Calculated properties

formula & case & functional & remark & initial-state contribution to the defect-induced Si 2p binding-energy shift of an atom 4.9 Å from the defect's center [eV] & initial-state contribution to the defect-induced O 1s binding-energy shift of an atom 5.0 Å from the defect's center [eV] & initial-state contribution to the defect-induced Si 2p binding-energy shift of an atom 5.4 Å from the defect's center [eV] \\
\hline
SiO2 on Si(001) (model 3) & regular Si-Si bond with added 2 F (charge 0; 0.6 Å into the Si from the interface; nearest its centre are Si at 1.3 Å, O at 1.6 Å and O at 1.6 Å) in a stack & PBEsol on HSE06 geometries & atoms' shifts narrowly missed their lab check; one small model of the interface; atoms move off their sites & -0.01 & -0.11 & -0.05 \\